{"formula": "In5Au2Sb7", "sg": "R3m", "xc": "LAK", "theoretical band gap [eV]": 0.00}